| Compound | Symmetry | Theory | Remark | Conduction-band effective mass [m_0] |
|---|---|---|---|---|
| FrK3Cl4 | Cmmm | HISS+SOC | - | 0.43 |
| CsRbLi4P2 | Pmm2 | DFT-PBEsol | - | 0.27 |
| Cd4HgSeTe4 | I-4m2 | HISS | - | 0.09 |
| Pb3MgSeTe3 | Amm2 | HLE16 | - | 0.21 |
| Zn3Se2Te | C222 | M11-L | - | 0.13 |
| KSnH | Ama2 | MN15-L | - | 0.44 |
| K2Rb2SeSO6 | P3m1 | DFT (LDA) | doubtful | 2.96 |
| Al2Si2O7 | C2/m | DFT-PBEsol | - | 0.41 |
| TiSn3C4 | P3m1 | DFT-PBEsol | doubtful | 0.71 |
| Sr2CuAg3Te4 | C222 | DFT-r2SCAN | - | 0.27 |
| Li4Sr3SnGeN6 | Cm | DFT-r2SCAN | - | 0.30 |
| Cs2SrMnI4Br2 | I4/mmm | DFT-PBEsol | doubtful | 1.57 |
| ordered In0.8Al0.2As | R3m | DFT-r2SCAN | - | 0.03 |
| Rb4HClBr2 | P2/m | DFT-r2SCAN | doubtful | 1.36 |
| Li2PbGeCl6 | R3 | DFT-r2SCAN | - | 1.25 |
| YLiO2 | R-3m | DFT (LDA) | - | 0.51 |
| K2HfCl4Br2 | I4/m | AM05 | doubtful | 2.01 |
| CaPbTi2O6 | Pmm2 | DFT-r2SCAN | doubtful | 0.97 |
| Ga3AlP3Sb | R3m | HISS | - | 0.22 |
| LiScCl4 | P2/m | rVV10 | doubtful | 1.49 |
| Mg2Hg4Se5S | Cm | DFT-r2SCAN | - | 0.09 |
| InPS2Se2 | P1 | PBEsol+D3 | - | 0.31 |
| ordered K2S0.5Se0.5 | P4/mmm | MS-B86bl | - | 0.38 |
| ordered Mg0.25Hg0.75O | Cmcm | DFT-PBEsol | - | 0.32 |
| Cs4TeSeS4 | Cm | DFT-PBEsol | - | 0.58 |
| CdMg4S4Se | I-4m2 | DFT-r2SCAN | - | 0.27 |
| BaSrSn2S4 | P2/m | DFT-r2SCAN | - | 0.30 |
| AgBS2 | P21 | DFT-PBEsol | - | 1.43 |
| Ag3AlGa2O6 | C2/m | TASK | - | 0.44 |
| ordered ZnS0.75Te0.25 | P3m1 | HLE16 | - | 0.26 |
| half-Heusler ZrRhBi | - | LDA (VWN) | doubtful | 0.70 |
| Cd2In3AlO8 | R-3m | DFT-PBEsol | - | 0.19 |